Simulation summary

Q: What does DFT (r2SCAN) give for an In atom (bonded to 4 O and 1 H; to 5 O without the defect; 1.86 Å from the defect) at an O vacancy holding one H (charge +1; as H on metal; the missing O was bonded to 1 In and 2 Zn; nearest metals In at 1.9 Å, Zn at 2.2 Å, Zn at 2.3 Å, Zn at 3.3 Å and In at 4.1 Å) in amorphous InGaZnO4 with a low mass density of 5.24 g cm⁻³ (remark: not checked against measurements; a learned potential made the glass; includes a lasting rearrangement of the glass; without the cell's charged background, about 0.2 eV higher per unit of positive charge; with the core hole its sign may differ)?
A: The initial-state ΔBE(In 1s) vs. the In mean in the defect-free film is 0.64 eV and the initial-state chemical shift of the In 1s XPS binding energy from the same atom's defect-free value is 0.57 eV.